Calculated properties

When an In atom (bonded to 5 O; to 6 O without the defect; 3.34 Å from the defect) at interstitial H (charge +1; as a hydroxyl; nearest metals In at 2.6 Å, In at 2.6 Å, In at 2.6 Å, Ga at 2.7 Å and In at 2.8 Å) in amorphous In-Ga-Zn oxide (In:Ga:Zn = 3:1:1) is calculated with r²SCAN (remark: not checked against measurements; a learned potential made the glass; includes a lasting rearrangement of the glass; without the cell's charged background, about 0.2 eV higher per unit of positive charge; with the core hole its sign may differ), the In 1s binding energy shift in the initial-state approximation, relative to the In mean in the pristine film is 0.13 eV and the defect-induced initial-state shift in the In 1s binding energy of the same atom is -0.21 eV.